First-principles data

When the electron-induced dipolar dissociation of gaseous CH2FCH2 into H⁻ and rearranged CH2FCH⁺ (parent molecule: 2-fluoroethyl radical) is calculated with r2SCAN-D4//ωB97X-D3(BJ) (remark: not checked against measurements), the thermochemical threshold energy at 0 K is 10.86 eV.
We ran ωB97M-V//PBE0-D3(BJ) on the gas-phase reaction ZnEt2 → ZnHEt + C2H4 (remark: not checked against measurements) and found that its activation enthalpy at 298 K (one step) is 188.2 kJ/mol, its Gibbs energy of activation at 298 K and 1 bar (one step) is 193 kJ/mol, its Gibbs energy of activation at 500 K and 1 bar (one step) is 196 kJ/mol and its Gibbs energy of activation at 700 K and 1 bar (one step) is 199 kJ/mol.
We ran r2SCAN+rVV10 on the AbA CaC AbA CaC AbA stacking polytype of 5-layer MoSe2 (bottom-up stacking notation, uppercase anions) and found that its spacing between the facing atomic planes of layers 1 and 2 (from the bottom) is 3.253 Å, its spacing between the facing atomic planes of layers 2 and 3 (from the bottom) is 3.247 Å, its spacing between the facing atomic planes of layers 3 and 4 (from the bottom) is 3.247 Å and its spacing between the facing atomic planes of layers 4 and 5 (from the bottom) is 3.253 Å.
We ran transition-state theory on HSE06-D3(BJ)//r2SCAN+rVV10 on the reaction O-H* + CoCp2 → O-Co(C5H5)* + CpH (CoCp2 = bis(cyclopentadienyl)cobalt) on a-Al2O3 with an OH site density of 7.2 sites/nm² (1.11 nm² surface unit cell, gas-phase pressure of 10 Pa) (remark: r2SCAN+rVV10 missed its lab check on sticking probabilities; a spin crossing wasn't calculated; its electronic state is in doubt; one patch of a glass that a learned potential made; the slab has a lower form) and found that its Arrhenius activation energy of the reaction from the adsorbed state (250 °C) is 1.28 eV, its log10 of the rate constant of the reaction from the adsorbed state in s⁻¹ (250 °C) is 0.3, its log10 of the reverse rate constant in s⁻¹ (250 °C) is 12.2 and its log10 of the reaction probability per collision (250 °C) is -8.7.
We ran HSE06 on r2SCAN+rVV10 geometries on monoclinic HfO2, space group P21/c (lattice-matched to the polar phase's (001) plane under +2% biaxial strain, in its own preferred orientation by energy) (remark: not checked against measurements) and found that its highest filled level relative to the polar Pca21 film's (aligned at the anions) is 0.10 eV and its lowest empty level relative to the polar Pca21 film's (aligned at the anions) is -0.34 eV.
When a Ga atom (bonded to 4 O at 1.81 to 1.90 Å) (the higher in coupling of 2 such) in low-density amorphous InGaZnO4 (4.75 g/cm³) (quenched sample no. 6, free of defects) is calculated with HSE06 on r2SCAN geometries (remark: such values missed their lab check; a learned potential made the glass), the quadrupole coupling C_Q of ⁷¹Ga is 19.2 MHz.
When the gas-phase reaction Sn(OH) → Sn + OH is calculated with a collision-limit estimate on ωB97M-V//PBE0-D3(BJ) (remark: not checked against measurements; spin-orbit coupling is treated only roughly), the log10 of an upper bound on the high-pressure rate constant in s⁻¹ (200 °C) is -23.2, the log10 of an upper bound on the high-pressure rate constant in s⁻¹ (300 °C) is -16.6 and the log10 of an upper bound on the high-pressure rate constant in s⁻¹ (400 °C) is -11.9.
When the reaction Ir(EtCp)(chd)* → Ir(cyclo[C(CHCH3)CHCHCHCH])(chd)* + H* on Ir(111) precovered with 7.4 O per nm² (1.61 nm² cell, chd: 1,3-cyclohexadiene) is calculated with rev-vdW-DF2 (remark: this method missed its lab check on clean surfaces' barriers; includes a transfer of charge that depends on the cell, and is probably overstated; an adsorbed state may be short-lived; the barrier may be too high, as the path starts above the reactants' lowest state), the activation barrier from the adsorbed reactant is 1.00 eV.